Calculated properties

amorphous In-Ga-Zn oxide (In:Ga:Zn = 2:1:1), In atom (bonded to 5 O; to 6 O without the defect; 3.88 Å from the defect) at an O vacancy (charge +2; the missing O was bonded to 1 In and 2 Ga; nearest metals Ga at 1.7 Å, Ga at 2.2 Å, In at 2.3 Å, Zn at 3.1 Å and In at 3.3 Å) | r2SCAN (remark: such values missed their lab check, which had only other elements; a learned potential made the glass; includes a lasting rearrangement of the glass; the sign means little, as η is near 1) | quadrupole coupling C_Q of ¹¹⁵In 283 MHz | field-gradient asymmetry η 0.90
Ti_Sn-doped Zn2SnO4 (P4122) at 6.25% Sn-site occupancy, 7.7×10²⁰ cm⁻³, neutral dopants in a periodic supercell, undoped r2SCAN lattice parameters, without SOC | r2SCAN (remark: the same calculation in HSE06 missed its lab check) | calculated change in the band gap on doping (between the host-like band edges) 0.083 eV
a-In-Ga-O (cation ratio In:Ga = 1:5), Ga atom (with a share of the trapped electrons; neighbours O at 1.88, 1.88 and 1.93 Å; nearest metal Ga at 2.47 Å; 1.5 Å from the defect) at an O vacancy with one H 2.8 Å away (charge -1; as H on metal; the missing O was bonded to 3 Ga; the metals nearest to the vacant site are Ga at 1.5 Å, Ga at 1.7 Å, Ga at 2.2 Å, Ga at 3.2 Å and Ga at 3.3 Å) | r2SCAN (remark: not checked against measurements; a learned potential made the glass; metals trap two of the electrons, and in HSE06 such forms are almost never as stable as charge +1; without the cell's charged background, about 0.2 eV higher per unit of positive charge; with the core hole its sign may differ) | initial-state Ga 1s binding-energy shift (relative to its element's mean in the defect-free film) -0.07 eV | initial-state Ga 1s binding-energy shift (relative to the same atom without the defect) 0.08 eV
monoclinic hafnium oxide (P21/c, monoclinic), Nb(Hf)-Sr(Hf) associate, charge -2, spin 1/2, about C1 symmetry, nucleus: O with 3 Hf at 2.06 to 2.31 Å and 1 Nb at 2.32 Å, 2.32 Å from the atom with the most spin | r2SCAN on HSE06 geometries (remark: in a test radical the isotropic part was over 25% off the all-electron value) | isotropic ¹⁷O hyperfine coupling a -3.21 MHz | axial ¹⁷O hyperfine coupling b (A∥ = a + 2b) -2.80 MHz
corundum (alumina), Hf(Al)-Zr(Al) associate, lowest-energy structure taken separately for each charge | r2SCAN (remark: not checked against measurements) | relaxation volume (charge -1, Fermi level at the valence band top) 26.1 Å³ | relaxation volume (charge -1, Fermi level at the conduction band bottom) 18.1 Å³
amorphous Ta2O5 slab terminated with OH at an areal density of 4.7 nm⁻², etch step *Ta + *OH + HF(g) → *Ta-F + H2O(g) (HF turning OH into H2O), site Ta initially bonded to O at 1.90, 1.90, 1.90, 2.04, 2.09 and 2.10 Å, 1.27 nm² cell | HSE06-D3(BJ)//r2SCAN+rVV10 (remark: not checked against measurements; a better way to the gas may need less; one patch of a glass that a learned potential made; the surface is metastable, as it has a lower form) | desorption energy of the gaseous product 1.18 eV
NH3* decomposition to NH2* + H* over Rh(111) in the presence of coadsorbed ethylcyclopentadienyl (EtCp) at 1.9 nm⁻², in-plane cell area 1.57 nm² | r2SCAN+rVV10//rev-vdW-DF2 (remark: not checked against measurements; the slab's lower magnetic state isn't used) | reaction energy (each species adsorbed separately) -0.08 eV
thermal ALD of NiAl on its own Al-terminated (100) surface, NiCp(NO) then Al(CH3)3, doses: 10 Pa for 2 s then 100 Pa for 10 s, with 5 s purges | a mean-field microkinetic model on optB88-vdW//rev-vdW-DF2 (worse than guessing on published processes) (remark: this model missed its lab check; growth from the precursor alone may be false; the precursor already loosens a ligand as it lands; the model has no sink for the precursor's carbon, so any that stays limits growth; saturation is unsure, as dense layers rebuild the surface; no growth of NiAl, with solid C favoured; that may be false, as this functional puts deposition too far uphill) | net Al growth per cycle (100 °C) 0.00 atoms/nm² | net Ni growth per cycle (100 °C) 0.00 atoms/nm² | net Al growth per cycle (200 °C) 0.00 atoms/nm² | net Ni growth per cycle (200 °C) 0.00 atoms/nm² | net Al growth per cycle (300 °C) 0.0055 atoms/nm² | net Ni growth per cycle (300 °C) 0.00 atoms/nm²
gaseous Co(CF3)(CO)3, name: tricarbonyl(trifluoromethyl)cobalt | G0W0@ωB97X-D3(BJ)//ωB97X-D3(BJ) (remark: not checked against measurements; a ground state's spin is unsure) | binding energy of occupied level 19 (counted from the highest, with levels of like energy grouped) 36.9 eV | binding energy of occupied level 20 (counted from the highest, with levels of like energy grouped) 39.5 eV
amorphous Ga-Zn oxide (Ga:Zn = 1:2), Zn atom (bonded to 4 O; to 5 O without the defect; 2.38 Å from the defect) at an O vacancy (charge 0; the missing O was bonded to 1 Ga and 3 Zn; nearest metals Zn at 1.4 Å, Ga at 1.7 Å, Zn at 1.9 Å, Zn at 2.4 Å and Zn at 3.4 Å) | r2SCAN (remark: such values missed their lab check; a learned potential made the glass) | quadrupole coupling C_Q of ⁶⁷Zn -26.2 MHz | field-gradient asymmetry η 0.83
ZnSe (F-43m), in tension along [111], other stresses relaxed | r2SCAN | strain energy (at 13.6% tensile strain) 115.9 meV/atom | strain energy (at 15% tensile strain) 135.5 meV/atom | strain energy (at 17.5% tensile strain) 167.9 meV/atom
saddle point for cleavage of the Zr-O bond of the Zr(OH)3-OZr(OH)3 model cluster of ZrO2 by H2O, in aqueous solution, no further explicit waters, etchant at 1 mol/L, hydrolysis; at this point: Zr-O breaks | B3LYP-D4/C-PCM | Zr-O distance (bond to the leaving group) 2.902 Å | magnitude of the imaginary frequency 141 cm-1
wurtzite aluminum nitride (P63mc, hexagonal), Cr(Al), charge 0, spin 3/2, about Cs symmetry, nucleus: N with 3 Al at 1.89 Å and 1 Cr at 1.97 Å, 1.97 Å from the atom with the most spin | HSE06 | principal ¹⁴N hyperfine value (smallest in size) -1.96 MHz | principal ¹⁴N hyperfine value (middle in size) -2.60 MHz | principal ¹⁴N hyperfine value (largest in size) -4.82 MHz | core-polarization part of the isotropic ¹⁴N hyperfine coupling 0.24 MHz
reaction HCl* → Cl* + H* on Ru/Si-terminated CsCl-type RuSi(110) precovered with 8.2 Cl per nm², in-plane cell area 0.97 nm² | optB88-vdW//rev-vdW-DF2 (remark: the same calculation in rev-vdW-DF2 missed its lab check on clean surfaces' barriers; the surface itself rearranges; the layer rearranges into a higher form than its reference, and a lower one may exist; the layer rearranges into a lower form than its reference; the layer has a lower arrangement that the search missed; the search may have missed a lower arrangement of the layer) | reverse activation barrier from the separately adsorbed products 0.19 eV
reaction Al(C2H5)3* → Al(C2H5)2* + C2H5* on Al-terminated γ-TiAl(110) precovered with 8.8 CH3 per nm², in-plane cell area 1.37 nm² | rev-vdW-DF2 (remark: this method missed its lab check on clean surfaces' barriers; the layer has a lower arrangement that the search missed; the surface itself rearranges; the search may have missed a lower arrangement of the layer; may include a further rebuilding of the surface; the layer is metastable) | energy of the transition state relative to the gas-phase reactant 0.57 eV
a-In-Zn-O (cation ratio In:Zn = 1:1), In atom (with a share of the trapped electrons; neighbours O at 2.07, 2.12 and 2.35 Å; nearest metal Zn at 2.63 Å; 3.38 Å from the defect) at interstitial H (charge -1; as a hydroxyl; nearest metals Zn at 2.4 Å, Zn at 2.5 Å, Zn at 2.6 Å, Zn at 2.8 Å and In at 3.3 Å) | r2SCAN (remark: a learned potential made the glass; it may ionize in a larger cell; metals trap two of the electrons, and in HSE06 such forms are almost never as stable as charge +1) | gain of s electrons in the atom's sphere (relative to the same atom without the defect) 0.18
monoclinic zirconia, C(O), O site with 3 Zr ligands, mean bond length 2.09 Å, net spin moment 2 μB when the charge is +2 and 1 μB when it is +1, metastable geometry at charge +1 | HSE06 (remark: one charge is never the lowest (negative U); the spin is unsure; the host also self-traps holes; such energies were too low in their lab check) | vertical emission energy if radiative (hole capture at charge +1) 1.97 eV | vertical photoionization energy (hole release from charge +2) 4.06 eV
Al2Ti (Cmmm), interstitial N next to a vacancy of Ti, with the a axis shorter than b | PBEsol (remark: not checked against measurements) | formation energy relative to that of N's most stable site (extreme Al-rich limit, where a native defect costs no energy) 0.38 eV | formation energy relative to that of N's most stable site (extreme Ti-rich limit, where a native defect costs no energy) 1.84 eV | formation energy relative to that of N's most stable site (chemical potentials midway between their two extremes) 1.11 eV
β-Ga2O3 (C2/m), Mg on Ga's site next to Mg on Ga's site, charge +1, spin 3/2, on the Ga site with 6 O at a mean 2.00 Å and the Ga site with 6 O at a mean 2.00 Å, about C1 symmetry, nucleus: Ga with 4 O at 1.80 to 1.91 Å, 1.91 Å from the atom with the most spin | PBEsol on HSE06 geometries | quadrupole coupling eQVzz/h of ⁶⁹Ga 22.6 MHz | net spin on the atom (in its Voronoi cell) -0.003 electrons
ordered Hf0.5Zr0.5O2 (P21, monoclinic), As(i), alloy with ordered site occupancies, growth conditions best suited to forming the defect, μ_As − μ_As(elemental) = 0 eV | r2SCAN with HSE06 band edges (remark: a lower state may be missing; not checked against measurements) | formation energy with Fermi level at valence band top (charge +4) -3.56 eV | formation energy with Fermi level at valence band top (charge +3) -2.29 eV
intermediate in the gas-phase ligand metathesis RuCl4 + AlI3 → RuCl3I + AlClI2, spin singlet, original and newly formed bonds coexisting | PBE0-D3(BJ)//ωB97X-D3(BJ) (remark: not checked against measurements; a ground state's spin is unsure; spin-contaminated) | enthalpy at 298 K relative to the separated reactants -105.5 kJ/mol
α-quartz SiO2(0001) terminated by 9.7 geminal silanols per nm², after OH → Cl exchange of 9.7 per nm², reaction OH(surface) + HCl(g) → Cl(surface) + H2O(g), surface area of 1.44 nm² per cell | RPBE//r2SCAN+rVV10 (remark: not checked against measurements; a rebuilt layer, which a real surface needn't reach) | mean reaction energy (from zero up to this coverage) 0.37 eV | mean reaction energy (from 6.3 per nm² up to this coverage) 0.37 eV
oxygen interstitial close to the amorphous Al2O3/amorphous In3GaZn2O8 interface, located 1.4 Å from interface 2 within a-Al2O3, at q = +2 bonded to 1 Al + 2 O, at q = -2 bonded to 3 Al + 1 In | HSE06 (remark: one site in one model; the glass itself may hold the carrier; this method missed its lab check; includes rebonding) | vertical level above valence band of amorphous In3GaZn2O8 (charge +1 to 0) 2.65 eV | relaxation energy after the vertical transition (charge +1 to 0) 2.48 eV | mass-weighted displacement ΔQ between the charge states (+1/0) 9.9 amu^½ Å
B3-type Zn0.67Mg0.33O:Sn with cation-site occupancies of 4.17% Sn and 4.17% compensating vacancies, σ = 0, single SQS configuration, Zn28Mg16Sn2O48 | r2SCAN+rVV10 | volume per cation site 23.83 Å³
short-circuited Ir/o-Hf0.5Zr0.5O2/Ir heterostructure (polar Pca2_1 phase, all layers (111)-oriented), 6 cation planes thick, ordered alloy, fcc Ir strained to fit the film, abrupt single-domain model, polarization counted from cubic fluorite, polarized from bottom to top, with one O vacancy just under cation plane 2 from the bottom (by its place in the cubic fluorite), on a site that is fourfold in the bulk, one per 45 Å², neutral cell | PBEsol on r2SCAN+rVV10 geometries (remark: not checked against measurements; includes a local reversal of the film's polarization) | vacancy formation energy (relative to O2 at 0 K, uncorrected) 4.04 eV
aqueous [Pb(C3H4N2)2(H2O)2]²⁺, distorted seesaw, singlet, ligand bound by 2 ring N, protonated at ring N ×2; ligand, in any protonation state: imidazole | B3LYP-D4/C-PCM with no outer waters | shortest bond length from Pb to the ligand's ring N 2.419 Å | longest bond length from Pb to the ligand's ring N 2.427 Å | shortest bond length from Pb to water 2.613 Å | longest bond length from Pb to water 2.629 Å
cubic yttrium oxide (Ia-3, cubic), Sc(Y), Y sublattice position coordinated by 6 O atoms, mean separation 2.28 Å, total spin magnetization 1 μB (charge state +1), 0 μB (charge state 0) | HISS (remark: the host also self-traps holes; from an extrapolated curve; such barriers missed their lab check, and real ones can be far lower) | classical capture barrier from the configuration-coordinate curves (hole capture at charge 0) 0.07 eV | Marcus capture barrier (hole capture at charge 0) 0.08 eV
S-doped InSb (F-43m, 9.0×10²⁰ cm⁻³, 6.25% of Sb sites substituted), ordered doping with neutral centers, lattice parameters constrained to undoped r2SCAN+rVV10 values, excluding spin-orbit coupling | r2SCAN (remark: not checked against measurements; the sampled k-points may miss some valleys) | Fermi level above the conduction band edge (undoped host with as many electrons in jellium) 1.076 eV
clean rutile SnO2(110), ordered monolayer of the phosphonic acid C6H6F9O3P (R-PO(OH)2 → RPO3H* + H*, R = 1H,1H,2H,2H-perfluorohexyl, H* on a surface anion) | rev-vdW-DF2 (remark: this kind of calculation missed its lab check; sensitive to the slab's thickness; at one density or more, a proton has passed between the heads, so the equation gives their average form; at one density or more, protons moved, so the layer isn't quite the equation's product) | packing density with the lowest energy per molecule (out of 1.86, 2.33 and 3.11) 1.86 molecules/nm²
AlSb (F-43m), recoiling Al atom, bonded to 4 Sb, 144-atom cell at 0 K, kicked about 3° off [111], 3° from pointing at a bonded neighbour, on a line that passes 0.1 Å from the Sb atom 2.7 Å ahead, one trajectory after a recoil of 13.1 eV | r2SCAN molecular dynamics | distance of the struck atom from its site (at 36.08 fs) 0.28 Å | distance of the struck atom from its site (at 54.74 fs) 1.24 Å | distance of the struck atom from its site (at 82.19 fs) 2.64 Å | distance of the struck atom from its site (at 120.87 fs) 3.79 Å | distance of the struck atom from its site (at 184.18 fs) 4.65 Å | distance of the struck atom from its site (at 271.84 fs) 5.33 Å
gaseous PdF(acac)⁺, cation of: (acetylacetonato)fluoropalladium | ωB97M-V//ωB97X-D3(BJ) | ground-state spin multiplicity 2
a-Ga-Zn-O (cation ratio Ga:Zn = 2:1), O atom (bonded to 2 Ga and 1 Zn; 3.94 Å from the defect) at an O vacancy (charge +2; the missing O was bonded to 3 Ga; nearest metals Ga at 2.0 Å, Ga at 2.5 Å, Ga at 3.1 Å, Ga at 3.5 Å and Ga at 3.5 Å) | LAK on r2SCAN geometries (remark: such values missed their lab check; a learned potential made the glass) | quadrupole coupling C_Q of ¹⁷O 4.70 MHz